DFT results

Compound & Symmetry & Theory & Result \\
\hline
K3LiMg2Cl8 & P-3m1 & r²SCAN+rVV10 & minimum magnesium–chlorine bond distance d_min 2.27 angstrom; minimum lithium–chlorine bond distance d_min 2.53 angstrom; minimum potassium–chlorine bond distance d_min 2.94 angstrom \\
Al1 Cu1 Pd1 & Cmcm & r²SCAN & minimum copper–aluminum bond distance d_min 2.51 angstrom; minimum palladium–aluminum bond distance d_min 2.58 angstrom \\
P1 Sc2 Zn1 & Amm2 & r²SCAN & minimum zinc–phosphorus bond distance d_min 2.47 angstrom; minimum scandium–phosphorus bond distance d_min 2.73 angstrom \\
Ru1 S6 Zr3 & R-3 & r²SCAN & minimum ruthenium–sulfur bond distance d_min 2.43 angstrom; minimum zirconium–sulfur bond distance d_min 2.56 angstrom \\